1. bare (111) face of copper, reaction [C2H5O]* + HfCl4 → Cl* + [C2H5O]HfCl3 at a full inhibitor layer of ethanol (bound by EtOH → C2H5O* + ½ H2; 4.7 per nm²), 1.48 nm² cell: rev-vdW-DF2//r2SCAN+rVV10 (remark: not checked against measurements; a lower path may exist; the top may be a constrained point on the way into the layer) apparent barrier (transition state vs. separated reactants) 0.09 eV
2. gas-phase dissociative electron attachment e⁻ + SnCl3(dmae) → SnCl3 + dmae⁻, dmae: 2-dimethylaminoethoxo: PBE0-D3(BJ)//ωB97X-D3(BJ) (remark: not checked against measurements) thermodynamic threshold (T = 0 K) 1.86 eV
3. gas-phase dissociation GeMe(NH2) → Ge(NH2) + CH3: B2GP-PLYP-D3(BJ)//ωB97X-D3(BJ) (remark: not checked against measurements) bond strength (BDE, 0 K) 2.70 eV
4. gaseous ZrOBr2, name: dibromooxozirconium: B2GP-PLYP-D3(BJ)//ωB97X-D3(BJ) (remark: not checked against measurements) first adiabatic ionization energy 10.03 eV, vertical first electron affinity 1.92 eV, EA (adiabatic) 2.11 eV, VDE of the anion 2.17 eV
5. a free-standing (101) film of 8 cation layers cut from polar orthorhombic (Pca21) Hf0.5Zr0.5O2, polar axis c, Hf and Zr in alternate planes, at +3% biaxial strain, with 1 × (OH⁻ added on the positive face and H⁺ added on the negative face) per 39 Å² cell: LDA on r2SCAN+rVV10 geometries (remark: not checked against measurements; sensitive to the arrangement of H) vacuum level offset ΔE_vac (positive polar face minus negative polar face) 1.42 eV
6. bare TiSi₂ (C54) (001), reaction [C4H9O3P]H* + MoCl5 → [C4H9O3P]MoCl4* + HCl at a full inhibitor layer of butylphosphonic acid (bound by BuPO3H2 → PC4H10O3* + H*; 3.8 per nm²), 1.57 nm² cell: r2SCAN+rVV10 (remark: not checked against measurements; from a constrained structure, not a true saddle; the constraint may raise the top; the products lie above the transition state; the slab has a lower form) apparent barrier (transition state vs. separated reactants) -0.70 eV
7. RhSi (rhodium silicide) [#62], 0.2 at.% excess Si: PBEsol + transition-state theory with r2SCAN vibrations (remark: the same calculation in r2SCAN missed its lab check on diffusion in compounds; a lower path may exist) local Arrhenius slope −kB ∂ln D/∂(1/T) at 300 °C for net-transport, non-tracer D of Rh along c 3.08 eV, log₁₀(Dc / cm² s⁻¹) for net Rh transport at 100 °C (non-tracer) -46.7, log₁₀(Dc / cm² s⁻¹) for net Rh transport at 300 °C (non-tracer) -32.2, log₁₀(Dc / cm² s⁻¹) for net Rh transport at 400 °C (non-tracer) -28.2
8. tetragonal (P4mm) BaTiO₃(001) sandwiched between SrO-terminated SrMoO₃(001) electrodes under short-circuit conditions, 17 cation planes thick, ending in TiO2, cubic perovskite SrMoO3 strained to fit the film, abrupt single-domain model, at the interface that the polarization points toward: r2SCAN+rVV10 (remark: not checked against measurements) N_contacts/A for Ti(film)–Sr(electrode) 25.4 per nm², shortest contact distance between film Ti and electrode Sr atoms 3.36 Å, mean contact distance d(Ti_film–Sr_electrode) 3.36 Å, N_contacts/A for Ba(film)–Sr(electrode) 6.4 per nm², shortest contact distance between film Ba and electrode Sr atoms 3.88 Å, mean contact distance d(Ba_film–Sr_electrode) 3.88 Å
9. baddeleyite-type hafnium oxide, Ca substitutional on Hf paired with a Si substitutional on Hf, charge -2, C1 symmetry, local vibrational mode: the 2nd highest of 2: HSE06 at r2SCAN's lattice (remark: its lab check passed, but had no case like this; the structure may be metastable in r2SCAN) harmonic wavenumber 878 cm⁻¹
10. shorted thin-film capacitor of wurtzite-structured Zn₀.₆₇Mg₀.₃₃O(0001) with N-terminated TaN(111) as top and bottom electrodes, 8 cation planes thick, ordered alloy with zigzag chains of the rarer cation, rock-salt TaN strained to fit the film, abrupt single-domain model: r2SCAN+rVV10 (remark: this method missed its lab check; an electrode reconstructed; sensitive to the k-mesh; carriers spilled into the film in r2SCAN+rVV10, so barriers and fields reflect a pinned band edge, not the interface; includes any change in the interface's bonding) ferroelectric modulation of the electron barrier height (polarisation away from minus towards the electrode) -0.59 eV, n-type SBH difference between polarization states (away from minus toward the electrode, scaled to large film thickness) -0.57 eV, λ_eff -0.031 Å
11. aqueous cleavage of the Si-Si bond of SiH3-SiH3 (a cluster model of silicon) by F⁻ with NH4⁺, 3 further explicit waters, etchant at 1 mol/L, its parts already together, associative path: DLPNO-CCSD(T)/CBS//B3LYP-D4 plus ωB97M-V/SMD solvation (remark: this method missed its lab check; no saddle was found, so a constrained structure stands in for it) Gibbs free energy of TS2 (Si–Si bond cleavage) relative to the separated reactants at 25 °C 95.1 kJ/mol, Gibbs energy of the third activated complex (Si-O bond forming) minus the summed Gibbs energies of the individual reactants at 25 °C 98.2 kJ/mol
12. adsorbate-free Rh (111) facet, O atom (in O2; bonded to O, and to 2 Rh of the surface) of reacted O3 (split into O (on Rh) and O2 (on Rh)), coverage 1.01 per nm²: r2SCAN+rVV10 (remark: other products may be lower) interatomic distance between bonded O atoms 1.41 Å, minimum O–Rh bond distance to the substrate 2.07 Å, max. O-Rh bond length (adsorbate-substrate) 2.08 Å, vertical offset Δz from the highest non-H atom of the pre-adsorption surface 1.7 Å
13. Al₂O₃/Si(001) interface, Si atom (bonded to 1 O at 1.66 Å and 3 Si at 2.33 to 2.39 Å; 0.7 Å into the Si from the interface) in a stack: HSE06 (remark: one small model of the interface) silicon partial atomic charge (IAO scheme, ground state) 0.55 e
14. dissociative ionization of gaseous NCl₂Br into NCl₂ + Br⁺ + 2 e⁻ by electron impact: r2SCAN-D4//ωB97X-D3(BJ) (remark: not checked against measurements) thermodynamic threshold (T = 0 K) 12.71 eV
15. amorphous In-Ga-Zn-O (In:Ga:Zn = 3:2:1), 12 Zn atoms, defect-free, quenched sample 1: r2SCAN with semicore states (remark: such values missed their lab check; a learned potential made the glass) avg. ⁶⁷Zn QCC magnitude (C_Q, all sites) 21.9 MHz, mean abs(C_Q) of ⁶⁷Zn (8 sites, Zn–O CN = 4) 24.0 MHz, mean abs(C_Q) of ⁶⁷Zn (4 sites, Zn–O CN = 5) 17.8 MHz
16. HCl on AlN(0001) with 75% of top Al sites capped by OH and 25% by H₂O, coverage 1.00 per nm², intact: r2SCAN+rVV10 (remark: not checked against measurements; the slab has an unscreened polarization field; the surface is metastable, as it has a lower form; at best metastable, as a reacted form is lower in r2SCAN+rVV10) adsorption energy (negative if bound) -0.22 eV
17. amorphous InZnO_x (In/Zn = 1/1), Zn atom (bonded to 5 O at 1.97 to 2.26 Å), defect-free, quenched sample 4: r2SCAN with semicore states (remark: such values missed their lab check; a learned potential made the glass) QCC C_Q for Zn-67 29.5 MHz
18. gas-phase dissociative ionization e⁻ + GaH3(NHMe2) → GaH2(NHMe2)⁺ + H + 2 e⁻: r2SCAN-D4//ωB97X-D3(BJ) (remark: not checked against measurements) thermodynamic threshold (T = 0 K) 8.94 eV
19. slab of Si₀.₅Ge₀.₅(100)-(2×1) with one H at each end of every surface dimer, recoil ejection of SiH from the surface, kick along the outward normal to the group SiH as a whole, which has 3 Si-Ge bonds to the surface and whose Si lies 1.47 Å below the highest atom, 1.22 nm² cell at 0 K, one trajectory after a recoil of 8.318 eV: r2SCAN molecular dynamics restoring force on SiH at 86.1 fs 0.66 eV/Å, restoring force on SiH at 107.34 fs 0.80 eV/Å, restoring force on SiH at 138.43 fs 0.20 eV/Å
20. amorphous InGaO_x (In/Ga = 2/1), H on metal at an O vacancy holding two H (charge 0): HSE06 on r2SCAN geometries (remark: such values missed their lab check, which had only other elements; a learned potential made the glass) arithmetic mean of the ²H C_Q magnitudes at 4 sites 0.042 MHz, min. absolute ²H QCC (C_Q, 4 sites) 0.031 MHz, largest ²H NMR quadrupolar coupling magnitude C_Q in a set of 4 sites 0.056 MHz, 1σ spread in the magnitude of C_Q(²H) across 4 sites 0.011 MHz
21. the reaction SiI2* → SiI* + I* on Si-terminated NbSi2(10-12): harmonic transition-state theory on rev-vdW-DF2 (remark: this method missed its lab check on barriers; the surface itself rearranges) log10(kf/s⁻¹) at 200 °C 11.8, log10(kf/s⁻¹) at 300 °C 11.9, log10(kf/s⁻¹) at 400 °C 12.0
22. Si-O scission by HF(aq) in Si(OH)₃-OHf(OH)₃ (Hf silicate cluster), 3 further explicit waters, etchant at 1 mol/L, associative path: PBE0-D3(BJ)/SMD//B3LYP-D4 (remark: this method missed its lab check; the change with temperature is unreliable; the metal has fewer neighbors than in many solids, so may react far more easily than its film; the metal may hold too few waters; forms with a further bridge, which can be much lower, were left out) log10 of the Eyring rate constant per bond (s⁻¹) at 80 °C and 1 M etchant 3.4
23. Si(GeH₃)₂(OH)-GeH₃ + CH3C(O)OOH reaction in water (Si-Ge bond oxidation, cluster model of SiGe), 3 further explicit waters, etchant at 1 mol/L, an alternative to the lowest path found, one-step oxidation: r2SCAN-D4/SMD//B3LYP-D4 (remark: this method missed its lab check; ωB97M-V's barriers for Ge and SiGe are far above those from measured etch rates) overall free-energy barrier ΔG‡ (25 °C, largest climb from the reactants or any earlier minimum) 59.5 kJ/mol
24. amorphous InGaO_x (In/Ga = 1/2), O atom (bonded to 3 In and 1 Ga at 2.11 to 2.31 Å), defect-free, quenched sample 2: r2SCAN (remark: such values missed their lab check; a learned potential made the glass) electric quadrupole coupling constant C_Q of the O-17 nucleus -2.26 MHz, asymmetry parameter of the nuclear quadrupole interaction 0.86
25. reactant complex of the gas-phase reaction HfCpCl3 + Si(NH2)4 → Hf(NHSi(NH2)3)CpCl2 + HCl, singlet; second reactant: a molecular model of an amino group; surface modeled: silicon nitride: ωB97X-D3(BJ) Hf–Cl separation for the bond that undergoes scission in the reaction 2.50 Å, MBO(Hf–Cl) for the bond broken during the reaction 0.88, H–N separation for the bond that undergoes scission in the reaction 1.01 Å, MBO(H–N) for the bond broken during the reaction 0.91, r_Hf–N (bond formed during the reaction) 2.37 Å, hafnium-nitrogen bond order from Mayer analysis for the bond that the reaction forms 0.43
26. Nb₃Be₂ [#127], r2SCAN structure: HSE06 ballistic conductance per unit area across the (001) plane 0.860 ×10¹⁵ S/m², ballistic conductance per unit area across the (100) plane 0.706 ×10¹⁵ S/m², ballistic conductance per unit area across the (110) plane 0.646 ×10¹⁵ S/m², ballistic conductance per unit area across the (101) plane 0.844 ×10¹⁵ S/m², ballistic conductance per unit area across the (111) plane 0.821 ×10¹⁵ S/m²
27. splitting of chemisorbed WOF₃ into adsorbed WF₃ and an oxygen adatom on Si-terminated WSi₂(112) with the tetragonal structure: harmonic transition-state theory on r2SCAN+rVV10//rev-vdW-DF2 (remark: the same calculation in rev-vdW-DF2 missed its lab check on barriers; the surface itself rearranges; a much lower path may exist) log10 of the reverse rate constant in s⁻¹ at 300 °C, per site at unit coverages 4.6
28. Ru(0001), with a quarter layer of O in hcp hollows (2×2), O atom (in O2Ru; bonded to Ru) of reacted RuO4 (split into O2Ru (on Ru) and 2 × O (on Ru)), coverage 0.99 per nm²: RPBE ΔSCF on r2SCAN+rVV10 geometries (remark: its lab check passed, but had no case like this; other products may be lower) Fermi-referenced O 1s XPS binding energy calibrated to a single measured peak 529.54 eV
29. InGaZnO₄ (amorphous, quench rate = 270 K/ps), O atom (bonded to 1 In and 2 Zn; to 1 In, 1 Ga and 2 Zn without the defect; 2.59 Å from the defect) at an O vacancy holding one H (charge +1; as H on metal; the missing O was bonded to 2 In, 1 Ga and 1 Zn; nearest metals Ga at 1.8 Å, Zn at 2.2 Å, In at 2.6 Å, In at 2.8 Å and Ga at 3.3 Å): r2SCAN (remark: such values missed their lab check; a learned potential made the glass) electric quadrupole coupling constant C_Q of the O-17 nucleus 4.32 MHz, asymmetry parameter of the nuclear quadrupole interaction 0.78
30. AlBr₃* on W(110): optB88-vdW//rev-vdW-DF2 (remark: the same calculation in rev-vdW-DF2 missed its lab check; a pose with a barely broken bond is lower; some starts fell apart, so it may be short-lived) adsorption energy E_ads (negative = bound) -2.70 eV, formation energy w.r.t. Al(s) + HBr(g) + H₂(g) -5.96 eV
31. loss of one H atom from adsorbed CH₄ to the Ir(211) surface, leaving CH₃* and H*: RPBE//rev-vdW-DF2 Ea,app (from the gas-phase reactant) 0.48 eV
32. MoP (molybdenum phosphide) [#187], free-standing wire, 0.81 nm across and running along [101̄0],, 20 atoms per repeat, as Mo10P10: RPBE on rescaled r2SCAN geometries (remark: this method missed its lab check on elements' work functions; partly reconstructed from the ideal cut; counted from a Fermi level inside its gap) workfunction ϕ 4.45 eV